Computed values

monoclinic GdNa3I2Br4 (space group P2_1/c, #14) / r²SCAN (remark: the magnetic order is undecided) / total magnetic moment per atom 0.70 μ_B/atom
SnHPO4 (space group P21/c) / r²SCAN+rVV10 / total magnetic moment per atom 0.00 μ_B/atom
cubic ordered In0.75Ga1.25O3 (space group Ia-3d, #230) / r²SCAN / total magnetic moment per atom 0.00 μ_B/atom
orthorhombic SnCd2O4 / r²SCAN / total magnetic moment per atom 0.00 μ_B/atom
monoclinic Al3Au2Y (space group C2/m, #12) / r²SCAN / total magnetic moment per atom 0.00 μ_B/atom
SnIrO4 (space group Cmmm) / r²SCAN / total magnetic moment per atom 0.00 μ_B/atom
monoclinic In4Sb2Se9 (space group P2_1/m, #11) / HSE06+D3 / total magnetic moment per atom 0.00 μ_B/atom
orthorhombic Sc7Sb2Te2 (space group Imm2, #44) / r²SCAN+rVV10 (remark: the magnetic order is undecided) / total magnetic moment per atom 0.09 μ_B/atom
K6MnTe4 (space group P63mc) / r²SCAN+rVV10 / total magnetic moment per atom 0.00 μ_B/atom
rhombohedral CaCs4Cl6 (space group R-3c, #167) / r²SCAN+rVV10 / total magnetic moment per atom 0.00 μ_B/atom
monoclinic NbZr5C5 (space group C2/m, #12) / r²SCAN / total magnetic moment per atom 0.00 μ_B/atom
tetragonal Cu2SrAs2 (space group I4/mmm, #139) / r²SCAN+rVV10 / total magnetic moment per atom 0.00 μ_B/atom
trigonal InSiTe3 (space group P-31m, #162) / r²SCAN+rVV10 / total magnetic moment per atom 0.00 μ_B/atom
MoZn3 (space group Pm-3m) / PBEsol / total magnetic moment per atom 0.00 μ_B/atom
Pb3Si2O7 (space group R-3c) / r²SCAN / total magnetic moment per atom 0.00 μ_B/atom
monoclinic NaSH (space group P2_1/m, #11) / r²SCAN+rVV10 / total magnetic moment per atom 0.00 μ_B/atom
tetragonal Nb2Si (space group I4/mcm, #140) / r²SCAN+rVV10 / total magnetic moment per atom 0.00 μ_B/atom
cubic HgCs2Te (space group Fm-3m, #225) / r²SCANh / total magnetic moment per atom 0.00 μ_B/atom
LiNbO3-type ZnGeO3 / r²SCAN+rVV10 / total magnetic moment per atom 0.00 μ_B/atom
trigonal Cu2Rh (space group P-3m1, #164) / vdW-DF-cx / total magnetic moment per atom 0.00 μ_B/atom
monoclinic Mo4GdRb5O16 (space group P2/m, #10) / r²SCAN+U (remark: the magnetic order is undecided) / total magnetic moment per atom 0.27 μ_B/atom
triclinic AlAu4Cu5 (space group P-1, #2) / r²SCAN / total magnetic moment per atom 0.00 μ_B/atom
SmNbN2 (space group Pnma) / r²SCAN (remark: 4f moments left out) / total magnetic moment per atom 0.00 μ_B/atom
monoclinic In2GeSe4 (space group C2/m, #12) / r²SCAN / total magnetic moment per atom 0.00 μ_B/atom
orthorhombic AuCa2Si3 (space group Fmmm, #69) / r²SCAN / total magnetic moment per atom 0.00 μ_B/atom
orthorhombic ZrGa2O5 (space group Cmcm, #63) / r²SCAN / total magnetic moment per atom 0.00 μ_B/atom
MnAl2 (space group I4/mmm) / PBEsol / total magnetic moment per atom 0.00 μ_B/atom
tetragonal Ga4Rh5Fe (space group P4/mmm, #123) / r²SCAN / total magnetic moment per atom 0.00 μ_B/atom
monoclinic Ag2Te / r²SCAN / total magnetic moment per atom 0.00 μ_B/atom
rhombohedral Ni8Sn7VB16O48 (space group R-3, #148) / r²SCAN+U (remark: the magnetic order is undecided) / total magnetic moment per atom 0.01 μ_B/atom
orthorhombic Hf3GeN (space group Cmcm, #63) / r²SCAN / total magnetic moment per atom 0.00 μ_B/atom
monoclinic WZn2O4 (space group C2/c, #15) / PBE0 / total magnetic moment per atom 0.00 μ_B/atom